Sr4GeN4 (P2_1/c) by r²SCAN → nearest neighbours (Ge–N) 1.90 Å, nearest neighbours (Sr–N) 2.52 Å
SrTiV2O8 (P-3m1) by r²SCAN → nearest neighbours (V–O) 1.64 Å, nearest neighbours (Ti–O) 1.94 Å, nearest neighbours (Sr–O) 2.63 Å
Ti2Pd2Zn (P4/mbm) by r²SCAN → nearest neighbours (Ti–Pd) 2.54 Å, nearest neighbours (Pd–Zn) 2.82 Å
Tl2MgCl3F (Immm) by r²SCAN+rVV10 → nearest neighbours (Mg–F) 1.94 Å, nearest neighbours (Mg–Cl) 2.54 Å, nearest neighbours (Tl–Cl) 3.17 Å
ZrTiPt (Imma) by r²SCAN → nearest neighbours (Ti–Pt) 2.65 Å, nearest neighbours (Zr–Ti) 3.08 Å
Pr3Ni13B2 (P6/mmm) by r²SCAN → nearest neighbours (Ni–B) 2.04 Å, nearest neighbours (Ni–Ni) 2.43 Å, nearest neighbours (Pr–Ni) 2.89 Å
Na2Sr3Br8 (C2/m) by r²SCAN+rVV10 → nearest neighbours (Na–Br) 2.82 Å, nearest neighbours (Sr–Br) 2.98 Å
HfTaSn (P4/nmm) by r²SCAN → nearest neighbours (Ta–Ta) 2.82 Å, nearest neighbours (Ta–Sn) 2.89 Å, nearest neighbours (Hf–Sn) 2.91 Å
SrPdPtSn2 (I-4m2) by r²SCAN → nearest neighbours (Pd–Sn) 2.65 Å, nearest neighbours (Pt–Sn) 2.65 Å, nearest neighbours (Sr–Pd) 3.58 Å
Ba4Pd2O (I4/mmm) by r²SCAN → nearest neighbours (Ba–O) 2.61 Å, nearest neighbours (Ba–Pd) 3.13 Å
AgZnPO4 (silver zinc phosphate) (I-4) by r²SCAN → nearest neighbours (P–O) 1.54 Å, nearest neighbours (Zn–O) 1.95 Å, nearest neighbours (Ag–O) 2.38 Å
Pd6BBi2 (Fm-3m) by r²SCAN → nearest neighbours (Pd–B) 2.11 Å, nearest neighbours (Pd–Bi) 2.98 Å
CsCuPuSe3 (Cmcm) by r²SCAN+rVV10 → nearest neighbours (Cu–Se) 2.41 Å, nearest neighbours (Pu–Se) 2.81 Å, nearest neighbours (Cs–Se) 3.58 Å
Sn6As2TeS3 (C2/m) by r²SCAN+rVV10 → nearest neighbours (Sn–S) 2.67 Å, nearest neighbours (Sn–As) 2.78 Å, nearest neighbours (Sn–Te) 3.05 Å
Be(NH3)4Cl2 (Pna2_1) by r²SCAN+rVV10 → nearest neighbours (N–H) 1.02 Å, nearest neighbours (Be–N) 1.71 Å, nearest neighbours (H–Cl) 2.25 Å
LaY4Sc2 (P1) by r²SCAN → nearest neighbours (Y–Sc) 3.11 Å, nearest neighbours (Y–Y) 3.41 Å, nearest neighbours (La–Y) 3.49 Å, nearest neighbours (La–Sc) 3.50 Å